formula	system	theory	remark	result
interstitial oxygen close to the interface of SiO2 with the (11-20) face of 4H-SiC	0.8 Å deep in the amorphous SiO2 measured from interface #1, number of Si bonds 2 for charge 0 e and 2 for charge -2 e	HSE	one site in one model; the defect moves or rebonds away from this site; its depth differs with its charge	net spin moment, q = -2 0.00 μ_B; shortest bond distance from the O atom, to a neighbouring Si, charge state -2 1.602 angstrom; Q(O) from IAO analysis, charge state -2 -0.94 e
O vacancy plus H close to the interface between orthorhombic-phase HfO2(100) and amorphous SiO2	0.7 Å from interface 1, on the orthorhombic HfO2 side	HSE	one site in one model; the passivant doesn't stay bonded at the defect; its depth differs with its charge	net spin moment, q = +2 1 μ_B; shortest bond distance from the H atom, to a neighbouring O, charge state +2 0.968 angstrom; Q(H) from IAO analysis, charge state +2 0.42 e; largest atomic Hirshfeld spin population, on Hf, charge state +2 0.34 μ_B
a Ge vacancy near the interface of GeO2 on Ge(001)	5.1 Å into the Ge from interface 1, at a site bonded to 4 Ge	HSE	one site in one model	net spin moment, q = 0 0.00 μ_B; shortest Ge···Ge separation across the vacancy, charge state 0 2.99 angstrom
interstitial O near the interfaces of the HfO2/SiO2/Si(110) structure	SiO2 on the top face of Si(110), in the amorphous SiO2 0.7 Å from interface 1, 2-fold Si-coordinated at charge 0, 2-fold at charge -2	HSE	one site in one model; its rebonding leaves an atom further out short of a bond; its depth differs with its charge	net spin moment, q = -1 1 μ_B; shortest bond distance from the O atom, to a neighbouring Si, charge state -1 1.651 angstrom; Q(O) from IAO analysis, charge state -1 -0.95 e; largest atomic Hirshfeld spin population, on Si, charge state -1 0.29 μ_B
V_O plus 2 N replacing 2 neighboring O, near the a-HfO2/a-InGaZn4O7 heterointerface	0.6 Å from interface 1 on the amorphous InGaZn4O7 side	HSE	one site in one model	net spin moment, q = +5 3 μ_B; largest atomic Hirshfeld spin population, on N, charge state +5 1.17 μ_B
substitutional O on the site of a threefold N with two Ga and one Al neighbours, near the Si3N4/polar Al0.25Ga0.75N interface	1.0 Å from the Si3N4/N-face Al0.25Ga0.75N(000-1) interface (interface 2), on the Al0.25Ga0.75N side	HSE	one site in one model	net spin moment, q = 0 0.00 μ_B; shortest bond distance from the O atom, to a neighbouring Al, charge state 0 1.816 angstrom; Q(O) from IAO analysis, charge state 0 -0.79 e
an O vacancy near the interface of orthorhombic HfO2(100) on amorphous Al2O3	4.2 Å into the amorphous Al2O3 from interface 1, at a site bonded to 3 Al	HSE	one site in one model	net spin moment, q = +2 0.00 μ_B; shortest Al···Al separation across the vacancy, charge state +2 3.35 angstrom
O vacancy with added H near the interface of SiO2 on Si0.5Ge0.5(001) strained to Si	distance from interface 1 into the Si0.5Ge0.5: 0.3 Å	HSE	one site in one model	net spin moment, q = 0 1 μ_B; shortest bond distance from the H atom, to a neighbouring Si, charge state 0 1.489 angstrom; Q(H) from IAO analysis, charge state 0 -0.11 e; largest atomic Hirshfeld spin population, on Si, charge state 0 0.48 μ_B
an O vacancy near the interface of monoclinic ZrO2(001) on amorphous SiO2	3.5 Å into the monoclinic ZrO2 from interface 2, at a site bonded to 3 Zr	HSE	one site in one model; the defect moves or rebonds away from this site	net spin moment, q = +2 0.00 μ_B; shortest Zr···Zr separation across the vacancy, charge state +2 3.23 angstrom
O vacancy near the interface of ZrO2/SiO2 on the Si(001) substrate	a-SiO2, 2.3 Å from interface 3, the 2nd SiO2/ZrO2 interface, site with 2 Si neighbours	HSE	one site in one model	net spin moment, q = 0 0.00 μ_B; shortest Si···Si separation across the vacancy, charge state 0 2.42 angstrom
missing oxygen atom near the interface of o-Hf0.5Zr0.5O2(100) on a-Al2O3	3.3 Å into the orthorhombic Hf0.5Zr0.5O2 layer from interface 1, coordinated by 1 Hf plus 2 Zr	HSE	one site in one model	net spin moment, q = -1 1 μ_B; d_min(Zr-Hf) across the vacancy, q = -1 3.10 angstrom; largest atomic Hirshfeld spin population, on Zr, charge state -1 0.30 μ_B
ruthenium substituting for molybdenum next to one hydrogen adatom in free-standing monolayer 2H-MoS2	-	HSE	such sites, shapes and spins missed their lab check	total spin moment, charge state -1 0.0 μ_B; distance from Ru to the nearest S atom, charge state q = -1 2.26 angstrom; QB(Ru) at q = -1 0.48 e; distance from H to the nearest S atom, charge state q = -1 1.36 angstrom; height of the H atom above the outermost atomic plane (q = -1) 1.09 angstrom; QB(H) at q = -1 -0.03 e
C on O's site with added H near the interface of amorphous HfO2 on amorphous InGaZnO4	3.7 Å into the amorphous InGaZnO4 from interface 2	HSE	one site in one model; the passivant doesn't stay bonded at the defect; its depth differs with its charge	net spin moment, q = +5 0.00 μ_B
titanium occupying one tungsten site in a single layer of 2H-WSe2 in vacuum with both in-plane lattice constants reduced by 2%	-	HSE	the spin is unsure; such sites, shapes and spins missed their lab check	total spin moment, charge state +1 3 μ_B; total spin moment, charge state 0 2 μ_B
Ge_2O≡Ge• dangling bond with added OH, near the Al2O3/Ge(001) interface	interface 2 (lower Ge(001) face in contact with Al2O3), 0.2 Å into the Ge	HSE	one site in one model; the passivant also bonds to other atoms	net spin moment, q = 0 0.00 μ_B
H at an interstitial site near the interface between the WSe2 monolayer and its amorphous Al2O3 overlayer	0.4 Å on the monolayer WSe2 side of interface 2, bonded to 1 oxygen at charge +1 but to 2 aluminum at charge -1	HSE06+D3(BJ)	one site in one model; its depth differs with its charge	net spin moment, q = -1 0.00 μ_B; shortest bond distance from the H atom, to a neighbouring Al, charge state -1 1.653 angstrom; Q(H) from IAO analysis, charge state -1 -0.27 e